Calculated properties

When an isolated neutral Zr–Lu atom pair (most stable electronic state found within the spin-unrestricted approach) is calculated with scalar-relativistic CCSD(T) (remark: less sure, as one determinant describes the pair poorly; unlike r2SCAN's), the net number of unpaired spins (2.2 Å apart) is 1. We ran rev-vdW-DF2//r²SCAN+rVV10 on the reaction 1/2 O2(g) → O(surface) on initially clean Pt(111) after adsorption of 3.7 O atoms per nm² (0.80 nm² slab cell) (remark: r2SCAN+rVV10 missed its lab check; r2SCAN+rVV10's magnetism here may be an artefact) and found that its mean reaction energy (from zero up to this coverage) is -1.28 eV and its mean reaction energy (from 1.2 per nm² up to this coverage) is -1.27 eV. When the cyclic adsorbate cyclo[C(CHC)CCHCHCH] on a Ru(0001) slab is calculated with RPBE//rev-vdW-DF2 (remark: the same calculation in rev-vdW-DF2 missed its lab check), the formation energy (against CH4(g) and H2(g)) is 9.33 eV. We ran rev-vdW-DF2 on the As_Mo defect 3.0 Å below the Mo(100) surface (remark: this method missed its lab check on pure metals) and found that its substitution energy (As taken from gaseous AsH3 minus 3/2 H2, Mo returned to solid Mo) is -0.60 eV and its segregation energy (from the like site 4.6 Å deep, negative if this site is favored) is -0.52 eV.